Simulation summary

When cyclo[CH(Si)CHCHCHCH] adsorbed on Si-terminated tetragonal MoSi2(112) is calculated with rev-vdW-DF2, the shortest Si(adsorbate)–Si(surface) bond length is 2.33 angstrom, the minimum bond length from adsorbed-species silicon to surface molybdenum is 2.73 angstrom, the minimum bond length from adsorbed-species carbon to surface silicon is 2.08 angstrom, the silicon–carbon bond length in the adsorbate is 1.88 angstrom and the d_max(C-C) within the adsorbate is 1.56 angstrom.
When the In interstitial in monoclinic HZO (Pc) (an ordered alloy, in the lowest form on its migration path) is calculated with r2SCAN (remark: depends on the cell's size; a rival form or path lies close; not checked against measurements), the relaxation volume for q = +3, EF at the VBM is 26.2 Å3 and the trace of the relaxation volume tensor for q = +3, EF at the CBM is 32.5 Å3.
When GaN in the zinc blende structure with compensating vacancy concentrations of 4.17% on the cation sublattice and 4.17% on the nitrogen sublattice (stress-free, Ga46N46 cell) is calculated with r2SCAN+rVV10, the mean qB(Ga) is 1.64 e and the mean qB(N) is -1.64 e.
When the reaction Ru(Me-amd)2* → Ru(Me-amd)* + Me-amd* on Al-terminated RuAl(100) (Me-amd: N,N'-dimethylacetamidinate) is calculated with rev-vdW-DF2 (remark: this method missed its lab check; the saddle has no imaginary mode on a rigid slab; the saddle is mainly another motion than the bond's breaking), the activation energy (Ea) relative to the adsorbed reactant state is 1.34 eV.